DFT results

transition-state theory on optB88-vdW//r2SCAN+rVV10 (no better than guessing on published processes) run on clean Ru(0001) vs. SiOCH modelled as methylated a-SiO₂ with 2.8 Si-CH₃/nm² and 1.4 OH/nm², initial uptake of tricarbonyl(trimethylenemethane)ruthenium after the inhibitor CF3COOH (100 Pa; a layer with a one-molecule gap in each cell wherever it stays), precursor supplied at 10 Pa (remark: r2SCAN+rVV10 missed its lab check on sticking probabilities; first steps on ideal surfaces, not a film's selectivity; one patch of a glass that a learned potential made; the slab may have a lower form; this approach missed its lab check on selectivity) finished: log10 uptake rate on Ru(0001) minus log10 uptake rate on SiOCH at 150 °C = -21.0